Simulation summary

CuSr3O2F4 (space group P4/mmm) by DFT-r2SCAN => magnetic moment per atom 0.0 μB per atom